Simulation summary

Compound; Space group; Functional; Remark; Atomic volume [Å3/atom]
ScLa₂O₂; No. 139; PBEsol; doubtful: a missing or small moment may come from starting with too little spin, or none; 25.9